r²SCAN predicts that Ca3Ga4Al4 [Immm, No. 71] has a zz component of the Al electric-field-gradient tensor in its principal axis system of -1.35 ×10²¹ V/m², an Al quadrupolar asymmetry parameter η_Q of 0.93, a modulus of the aluminum nuclear quadrupole coupling e²Qq/h of 4.77 MHz and a frequency of the uppermost Al NQR line of 1.28 MHz.
r²SCAN gives Y3ScMg6 [P21/m, No. 11] an average Y Bader charge of 0.96 e, an average Sc Bader charge of 0.82 e and an average Mg Bader charge of -0.62 e.
r²SCAN+U shifted to the HSE06 gap predicts that U6O11 [Cm, No. 8] has a n_∞ of 3.13, an ε_∞ of 9.78, an optical constant n at 589 nm of 2.06, a long-wavelength birefringence of 1.342, a refractive-index anisotropy at 589 nm of 0.664 and a direct optical absorption onset E_onset at 1 μm⁻¹ of 0.71 eV.
r²SCAN predicts that Pd8As2Te [C2/m, No. 12] has a real part of the relative permittivity at 633 nm of -4.5 and an ε″(633 nm) of 15.
r²SCAN predicts that LiOsO3 [R-3c, No. 167] has an average spin moment per Os atom including induced moments of 2.03 μB.
r²SCAN+rVV10 gives CaHfBi [P4/nmm, No. 129] an average Ca Bader charge of 1.33 e, an average Hf Bader charge of 0.45 e and an average Bi Bader charge of -1.78 e.
r²SCAN predicts that SmCuSb2 [P4/nmm, No. 129] (remark: metallic, and in good metals electrons carry most of the heat) has a κ_el at 300 K from the Wiedemann–Franz relation of 34 W/m-K, a Pugh's ratio B/G of 2.36, a longitudinal sound velocity v_L of 3.82 km s⁻¹, a v_t of 1.99 km s⁻¹, a mean sound velocity v_m of 2.22 km s⁻¹, a Debye temperature of 231 K and a minimum lattice thermal conductivity of 0.53 W/m-K.
r²SCAN predicts that Sc2PdGe2 [C2/m, No. 12] has a heat of formation of -0.92 eV per atom.
r²SCAN+SOC gives Ni3CoS4 [P-43m, No. 215] a spin magnetization of 0.13 T.
r²SCAN+rVV10 predicts that CuAsBr [R-3m, No. 166] has a perceptual lightness L* of 60, a CIELAB a* of 0.00, a b* value of 0.00 and a CIELAB chroma C* of 0.00.
HSE06 gives Li2HgGeSe4 [I-42m, No. 121] a calculated electronic band gap of 1.93 eV. In experiments on Li2HgGeSe4 (orthorhombic, Pmn21), the band gap is 2.27 eV.
r²SCAN predicts that Mg5Au4Ga [P4/mmm, No. 123] has a perceptual lightness L* of 95, a CIELAB a* of -1, a b* value of 2 and a CIELAB chroma C* of 2.
r²SCAN gives Sc4SiTe3 [I4/mmm] an electron occupation of the 5p subshell per tellurium atom of 4.7 and a tellurium 5p band centre (filled states only, Fermi level at zero) of -4.36 eV.
r²SCAN predicts that LiNbIrIn [F-43m, No. 216] has a distance between the nearest lithium and indium atoms of 2.74 Å, a distance between the nearest lithium and niobium atoms of 2.74 Å and a distance between the nearest niobium and iridium atoms of 2.74 Å.
r²SCAN gives UNTe [P4/nmm, No. 129] an unscreened Drude ħω_p of 1.51 eV, a lowest plasmon energy ħω_pl of 7.62 eV, a solar-weighted absorptance of an optically thick sample of 57 %, a visible light transmittance of a 10 nm film of 29 % and an average interband ε₂ between 800 and 2500 nm of 13.
r²SCAN+rVV10 predicts that CsPH2Cl8 [P-1, No. 2] has a V/N of 24.0 Å³ per atom.
r²SCAN+rVV10 gives BaAg3Sb2 [C2/m, No. 12] a zz component of the Ba electric-field-gradient tensor in its principal axis system of 0.81 ×10²¹ V/m², a Ba quadrupolar asymmetry parameter η_Q of 0.67, a modulus of the barium nuclear quadrupole coupling e²Qq/h of 4.63 MHz and a frequency of the uppermost Ba NQR line of 2.48 MHz.
r²SCAN gives V3WMn2 [P4/mmm, No. 123] a largest sphere-integrated spin magnetic moment of 2.75 μB.
r²SCAN gives CrOSe [C2/m] an electron occupation of the 3d subshell per chromium atom of 4.3, a centroid of the occupied Cr 3d PDOS (E_VBM = 0) of -2.34 eV, an electron occupation of the 2p subshell per oxygen atom of 5.0, a centroid of the occupied O 2p PDOS (E_VBM = 0) of -4.63 eV, an electron occupation of the 4p subshell per selenium atom of 4.2 and a centroid of the occupied Se 4p PDOS (E_VBM = 0) of -2.96 eV.
r²SCAN gives HfAs2O7 [C2/c, No. 15] an average Bader volume of Hf of 9.9 Å3, an average Bader volume of As of 7.5 Å3 and an average Bader volume of O of 16.5 Å3.
r²SCAN+rVV10 gives TiTaBi [P4/nmm] an average Bader volume of Ti of 12.3 Å3, an average Bader volume of Ta of 20.4 Å3 and an average Bader volume of Bi of 33.2 Å3.
r²SCAN gives YWMnSi2 [I-4m2, No. 119] a heat of formation of -0.50 eV per atom.
r²SCAN predicts that Hf6PdBi2 [P-62m, No. 189] has a product of resistivity and electron mean free path along the least favourable axis of 85.8 ×10⁻¹⁶ Ω m².
r²SCAN gives Y5Rh4Au [P4/mmm, No. 123] a density of states at the Fermi level with spin-orbit coupling of 0.47 per eV per atom.
r²SCAN+rVV10 predicts that CoTaS4 [Pmn21] has a rigidity modulus of 25.5 GPa, a Young's modulus E of 64.3 GPa, a Poisson's ratio σ of 0.26, a density of 5.54 g/cm^3, a B of 32.9 GPa and a universal anisotropic index of 7.9.
r²SCAN gives Rh2ZnGa [P4/mmm, No. 123] an electron occupation of the 4p subshell per gallium atom of 2.2 and a gallium 4p band centre (filled states only, Fermi level at zero) of -4.21 eV.
HSE06 gives Ba7Zr(BO3)6 [R-3, No. 148] a calculated lowest direct bandgap of 5.80 eV and a calculated band gap with SOC of 5.74 eV.
r²SCAN+rVV10 gives CaMnBi2 [P4/nmm, No. 129] an interband part of Im ε(ω) at a photon energy of 0.5 eV of 7.2, an interband part of Im ε(ω) at a photon energy of 0.75 eV of 5.3, an interband part of Im ε(ω) at a photon energy of 1 eV of 4.9, an interband part of Im ε(ω) at a photon energy of 1.25 eV of 8.1, an interband part of Im ε(ω) at a photon energy of 1.5 eV of 11 and an interband part of Im ε(ω) at a photon energy of 2 eV of 9.5.
r²SCAN+rVV10 predicts that NaScTe4 [P4/nbm, No. 125] has an electron occupation of the 3d subshell per scandium atom of 1.8, a centroid of the occupied Sc 3d PDOS (E_VBM = 0) of -2.78 eV, an electron occupation of the 5s subshell per tellurium atom of 1.8, a centroid of the occupied Te 5s PDOS (E_VBM = 0) of -11.79 eV, an electron occupation of the 5p subshell per tellurium atom of 4.4 and a centroid of the occupied Te 5p PDOS (E_VBM = 0) of -3.38 eV.
r²SCAN predicts that Sr3Ni4Ir2As6 [Immm, No. 71] has a distance between the nearest nickel and arsenic atoms of 2.29 Å, a distance between the nearest iridium and arsenic atoms of 2.43 Å, a distance between the nearest strontium and arsenic atoms of 3.25 Å and a distance between the nearest strontium and nickel atoms of 3.31 Å.
r²SCAN predicts that Ni6Rh5Pt [Immm, No. 71] has an electron occupation of the 3d subshell per nickel atom of 8.7, a nickel 3d band centre (filled states only, Fermi level at zero) of -2.29 eV, an electron occupation of the 4d subshell per rhodium atom of 8.3, a rhodium 4d band centre (filled states only, Fermi level at zero) of -2.95 eV, an electron occupation of the 5d subshell per platinum atom of 9.0 and a platinum 5d band centre (filled states only, Fermi level at zero) of -3.82 eV.
r²SCAN+rVV10 gives Tl2CrNpSe4 [P2/m, No. 10] a m(Cr) of 3.34 μB and a m(Np) of 3.42 μB.